Calculated properties

rhombohedral Cd₅SSe₃Te in R3m, No. 160, at 2 GPa
functional: DFT-PBEsol
volume: 28 Å³ per atom

orthorhombic CsRbNa₂ZrTiO₆ in Amm2, No. 38
functional: DFT-PBEsol
mean electron mass: 1.33 electron masses